An O atom (bonded to 3 In; 3.10 Å from the defect) at interstitial H (charge +1; as a hydroxyl; nearest metals In at 2.5 Å, In at 2.6 Å, Zn at 2.8 Å, In at 3.1 Å and Ga at 3.3 Å) in amorphous indium gallium zinc oxide with an atomic ratio of In:Ga:Zn = 10:1:1 was studied in DFT (r2SCAN) (remark: not checked against measurements; a learned potential made the glass; without the cell's charged background, about 0.2 eV higher per unit of positive charge; with the core hole its sign may differ), where its initial-state ΔBE(O 1s) vs. the O mean in the defect-free film equals -0.20 eV and its defect-induced initial-state shift in the O 1s binding energy of the same atom equals 0.04 eV.

Within r2SCAN + T-matrix and Boltzmann transport, a substitutional Au impurity at the Al site (Au<sub>Al</sub>) in α-Al<sub>2</sub>O<sub>3</sub> (space group R-3c) (q = -2, Au displaced from the lattice site, without electron-phonon scattering, isotropic average) (remark: this method missed its lab check on dopants that give free carriers; the defect's scattering is probably a little low) is found to have a defect concentration at which κ<sub>latt</sub>(300 K) is 10% below its defect-free value of 1.1e+19 cm^-3 and a defect concentration at which κ<sub>latt</sub>(300 K) is 50% below its defect-free value of 1.8e+20 cm^-3.

Within scalar-relativistic CCSD(T), a system of two uncharged Ni atoms in free space (lowest-energy spin-unrestricted solution found) (remark: unlike r2SCAN's) is found to have a N↑ − N↓ at 1.2 Å separation of 0.00 and a N↑ − N↓ at 1.3 Å separation of 0.00.

Within r2SCAN+rVV10, the reaction aniline → aniline* (which only swaps a proton with the surface) on amorphous HfO<sub>2</sub> with 6.7 OH per 100 Å² of surface (1.19 nm² surface unit cell) (remark: one patch of a glass that a learned potential made; the saddle may be that of another motion) is found to have a Bader partial charge on the reacting Hf atom in the transition-state structure of 2.74 e, a Bader partial charge on the reacting O atom in the transition-state structure of -1.23 e, a Bader partial charge on the reacting N atom in the transition-state structure of -1.28 e and a Bader partial charge on the reacting H atom in the transition-state structure of 0.61 e.

the gas-phase dissociative electron attachment e⁻ + MoCp2(OMe)2 → MoCp(OMe)2⁻ + Cp was studied in PBE0-D3(BJ)//ωB97X-D3(BJ) (remark: not checked against measurements), where its 0 K thermochemical threshold energy equals 1.51 eV.

NH2 adsorbed on Rh(111) precovered with 6.0 NH per nm² (1.01 nm² cell) was studied in rev-vdW-DF2, where its minimum adsorbate–surface N–Rh distance equals 2.08 Å and its nitrogen–hydrogen bond length in the adsorbate equals 1.02 Å.

the reaction SiHOC(CH3)(CHC(CH3)(O))* → acac* + SiH* on Ru(0001) (acac: acetylacetonate) was studied in rev-vdW-DF2 (remark: not checked against measurements), where its Δ<sub>r</sub>E for separately adsorbed species equals -0.05 eV.

Within r2SCAN on HSE06 geometries, a substitutional B impurity at the C site (B<sub>C</sub>) in 4H-SiC (space group P6<sub>3</sub>mc) (4H polytype, charge 0, spin 1/2, on the quasi-cubic site of C, about C1 symmetry, nucleus: Si with 4 C at 1.88 to 1.90 Å, 4.77 Å from the atom with the most spin, mean of 2 alike) (remark: rough, as it's sensitive to the k-mesh; the isotropic part lacks core polarization) is found to have a ²⁹Si Fermi contact term of 5.17 MHz and an anisotropic HF interaction constant b for ²⁹Si (defined by A∥ = a + 2b) of -3.13 MHz.

the gas-phase reaction SiH3(NH2) → SiH3 + NH2 was studied in a collision-limit estimate on ωB97M(2)//PBE0-D3(BJ) (remark: not checked against measurements), where its log10 of the upper limit to the high-pressure-limit rate constant (s⁻¹) at 200 °C equals -30.1, its log10 of the upper limit to the high-pressure-limit rate constant (s⁻¹) at 300 °C equals -21.7 and its log10 of the upper limit to the high-pressure-limit rate constant (s⁻¹) at 400 °C equals -15.9.

Within RPBE//r2SCAN+rVV10, the etch step (*O)3SiF + HF(g) → (*O)2SiF2 + *OH (HF breaking the Si-O back bond) on amorphous SiO<sub>2</sub> surface with 1.4 free OH/nm² (central Si with r(Si–F) = 1.58 Å and r(Si–O) = 1.63, 1.63, 1.65 Å before reaction, scissile bond 1.65 Å, A<sub>cell</sub> = 1.45 nm²) (remark: not checked against measurements; one patch of a glass that a learned potential made; one site of one small amorphous model; the surface is metastable, as it has a lower form) is found to have a binding energy of the reactant to the surface (negative if bound) of -0.31 eV.

Within r2SCAN+rVV10, the reaction SiHCl(g) → SiHCl* (addition to dangling bonds; the Si atom bridges the two sites) at two neighbouring atoms of a step's edge (bare Si and bare Si) on Si(001)-(2×1) with SB steps lacking rebonded edge atoms and H passivation away from the reaction site (surface cell area 4.73 nm²) (remark: this method missed its lab check on barriers; a spin crossing wasn't calculated; no saddle was found) is found to have an activation energy relative to the initial point of the path of 0.00 eV.

interstitial hydrogen in amorphous indium gallium zinc oxide (In:Ga:Zn = 4:1:1) was studied in HSE06 (relaxed in HSE06) (remark: a learned potential made the glass; not checked against measurements; some of its traps are shallow in r2SCAN, and may ionise in a larger cell), where its inter-site SD of the energy change on going from the hydride to a hydroxyl beside two trapped electrons at net charge -1 equals 0.43 eV.

the gas-phase dissociative ionization e⁻ + nPrCOOH → CH3CH2CH2CO2⁺ (as loosely held pieces) + H + 2 e⁻ (parent molecule: butyric acid) was studied in CCSD(T)//ωB97X-D3(BJ), where its 0 K thermochemical threshold energy equals 11.01 eV.

F on O's site in amorphous InGaZnO4 (at an O site originally bonded to Ga at 1.84 Å, Ga at 1.88 Å, Zn at 2.03 Å) was studied in HISS (remark: a learned potential made the glass; not checked against measurements; one site in one model; includes a lasting rearrangement of the glass), where its E<sub>CBM</sub> - E(+/-) equals -0.93 eV.

A Ga substitutional (Ga<sub>Al</sub>) in Al was studied in DFT (PBEsol) (remark: this method missed its lab check), where its isotropic elastic dipole (positive for lattice expansion) equals 0.4 eV.

the gas-phase dissociative electron attachment e⁻ + c-C4H2F6 → C4HF6 (SMILES FC1(F)[CH]C(F)(F)C1(F)F) + H⁻ (parent molecule: 1,1,2,2,3,3-hexafluorocyclobutane) was studied in r2SCAN-D4//ωB97X-D3(BJ) (remark: not checked against measurements), where its 0 K thermochemical threshold energy equals 3.50 eV.